First-principles data

Compound, Space group, Case, Theory, Remark, Result
NH/W(110), -, A = 1.14 nm², optB88-vdW//rev-vdW-DF2, "the surface itself rearranges; a forced packing, past saturation", "mean formation energy per adsorbate (14.9 per nm², against NH3(g) and H2(g)) -1.05 eV; mean formation energy per adsorbate (15.8 per nm², against NH3(g) and H2(g)) -0.85 eV"
dissociative electron attachment to gas-phase TaF3 yielding TaF2⁻ + F, -, -, ωB97M-V//ωB97X-D3(BJ), not checked against measurements; a ground state's spin is unsure, thermochemical threshold energy at 0 K 5.19 eV
amorphous-phase InGaZnO4, -, "O atom (neighbours Zn at 1.95 Å (which has 4 O), Ga at 1.96 Å (5 O), Zn at 2.05 Å (5 O), In at 2.13 Å (5 O); 2.54 Å from the defect) at interstitial H (charge -1; as H on metal; nearest metals Zn at 1.7 Å, In at 1.8 Å, Ga at 2.9 Å, Zn at 3.0 Å and In at 3.2 Å)", HSE06 on r²SCAN geometries, such values missed their lab check; a learned potential made the glass; usually not the lowest form at this charge; includes a lasting rearrangement of the glass, quadrupole coupling C_Q of ¹⁷O 2.10 MHz; field-gradient asymmetry η 0.51
gas-phase electron-impact dissociative ionization e + Ir(CO)3(NO) → Ir(CO)3⁺ + NO + 2e, -, -, B2GP-PLYP-D3(BJ)//ωB97X-D3(BJ), not checked against measurements, thermochemical threshold energy at 0 K 10.25 eV
sapphire (alumina), -, "Ir-for-Al substitution (IrAl), minimum-energy configuration at every charge state", r²SCAN, not checked against measurements, transition level above valence band (+1/0) 1.77 eV; pressure coefficient of the transition level's height above the valence band (+1/0) 0 meV/GPa; pressure coefficient of the transition level's depth below the conduction band (+1/0) 50 meV/GPa
cobalt disilicide (CoSi2), "Fm-3m, cubic", "unsupported (110) film with a thickness of 1.13 nm, made, 6-atomic-layer slab, ordered F adsorption on the top side at a coverage of 5 × 10¹⁴ atoms/cm², conduction along [001] at 300 K", r²SCAN, not checked against measurements, ballistic conductance per width 5.69 G₀/nm; ballistic conductance per cross-sectional area 0.391 ×10¹⁵ S/m²; ratio to the bulk's ballistic conductance per area 0.493; ratio to the bulk's conductivity (at the same constant relaxation time) 0.190; ratio to the clean film's ballistic conductance (along the same crystal direction) 1.04
"Mo (110), bare", -, "reaction Mo(PhEt)2 → Mo(PhEt)* + PhEt* (Mo(PhEt)2 = bis(ethylbenzene)molybdenum) at a full inhibitor layer of aniline (bound by aniline → C6H6N* + ½ H2; 2.6 per nm²), supercell area 1.54 nm², p_gas = 10 Pa", transition-state theory on optB88-vdW//r²SCAN+rVV10, "not checked against measurements; from a constrained structure, not a true saddle; its electronic state is in doubt; the inhibitors move aside, over an unknown barrier; with estimated vibrations", log10 of the rate constant of the reaction from the adsorbed state in s⁻¹ (250 °C) -44.2
α-cristobalite SiO2(101) with 4.9 Q³ silanols/nm², -, "Al atom (in CH4AlO; bonded to O and C, and to 2 O of the surface) of the adsorbed product of the step O-AlMe2* + H2O → O-AlMe(OH)* + CH4 (earlier: AlMe3 monomer binds at O-H and loses Me as CH4), 0.61 nm⁻² coverage", PBEsol ΔSCF on r²SCAN+rVV10 geometries, "its lab check passed, but had no case like this; its calibration, in a metal, may not carry over; the product may have lower forms", "core-level Al 2p3/2 binding energy (from the vacuum level of the adsorbate-free surface, calibrated to one measured line) 79.51 eV"
bixbyite indium oxide, -, "O interstitial (O(i)), charge -1, spin 1/2, about C1 symmetry, nucleus: O with 4 In at 2.15 to 2.43 Å and 1 O at 2.23 Å, part of the defect and with the most spin", HSE06, this charge is never the stable one, isotropic ¹⁷O hyperfine coupling a -40.7 MHz; axial ¹⁷O hyperfine coupling b (A∥ = a + 2b) -104 MHz; quadrupole coupling eQVzz/h of ¹⁷O -12.3 MHz; field-gradient asymmetry η 0.17; net spin on the atom (in its Voronoi cell) 0.664 electrons; net s spin on the atom (in its PAW sphere) 0.010 electrons
reaction of aqueous OH⁻ with Si(SiH3)3-F (a cluster model of Si after halogen etching) that breaks the Si-F bond, -, "1 further explicit water, etchant at 1 mol/L, associative path", ωB97M-V/SMD//B3LYP-D4, "this method missed its lab check; rough, as its top isn't a saddle; with so few waters the separated reactants lie too high, so the etchant seems too reactive", "Gibbs energy barrier at 25 °C (largest rise from the reactants or any minimum reached first) 28.3 kJ/mol; log10 of the Eyring rate per bond in s⁻¹ (25 °C, 1 mol/L of etchant) 7.8; log10 of the second-order Eyring rate constant per bond in L mol⁻¹ s⁻¹ (25 °C, dilute limit) 7.8"
HCOOH* → HCOO* + H* on Rh(111) precovered with 6.0 Cl/nm², -, A = 1.01 nm², harmonic transition-state theory on optB88-vdW//rev-vdW-DF2, the same calculation in rev-vdW-DF2 missed its lab check on clean surfaces' barriers, "log10 of the forward rate constant in s⁻¹ (200 °C) 8.6; log10 of the forward rate constant in s⁻¹ (300 °C) 9.4; log10 of the forward rate constant in s⁻¹ (400 °C) 9.9; log10 of the backward rate constant in s⁻¹ (300 °C, per site at unit coverages) 7.8"
ruthenium (Ru), "P63/mmc, hexagonal", "N–vacancy complex, nitrogen uptake from gaseous N2 at a site bordered by 3 Ru, counting the cost of creating the vacancy", r²SCAN, not checked against measurements, solution energy (without zero-point energy) 3.40 eV; solution energy (with zero-point energy) 3.41 eV